Computed values

Within PET-OMat-S (machine-learned potential), Si5Ge2Sn3 (space group Cm) (+2% biaxial strain in the (001) plane) is found to have an energy relative to the unstrained cell of 6.474 meV/atom and a mean in-plane stress, positive in tension of 1.984 GPa.
Within r2SCAN meta-GGA, zinc blende AlAs (-1.5% biaxial strain in the (001) plane) is found to have an energy relative to the unstrained cell of 3.946 meV/atom and a mean in-plane stress, positive in tension of -1.878 GPa.
chalcopyrite AgGaSe2 (+3% biaxial strain in the (001) plane) was studied in PET-MAD-S 1.6+D3(BJ) (machine-learned potential), where its energy relative to the unstrained cell equals 6.392 meV/atom and its mean in-plane stress, positive in tension equals 1.384 GPa.
Pb2ZrTiO6 (space group I4mm) (-1.5% biaxial strain in the (001) plane) was studied in DFT (PBEsol), where its energy relative to the unstrained cell equals 4.062 meV/atom and its mean in-plane stress, positive in tension equals -2.999 GPa.